Zn3Fe4, thin film exposing the (001) face, parent-cubic {100} orientation, thickness of about 10 Å, with replacement of the outermost zinc by silver by LDA => vacuum work function 4.69 eV
orthorhombic Zn2SrO3 (Immm, No. 71) by PBEsol0+SOC => computed maximum gap around the Fermi energy 3.733 eV, computed energy gap between occupied and unoccupied states 3.733 eV
hexagonal Hf2Sc3Sb3 (P63/mcm, No. 193), bismuth atom occupying an antimony lattice site (Bi_Sb), 1/12 substitution by r2SCAN => substitution energy 0.88 eV
orthorhombic Cd4SSe2Te (Amm2, No. 38) by HSE06 => computed maximum gap around the Fermi energy 1.088 eV, computed energy gap between occupied and unoccupied states 1.088 eV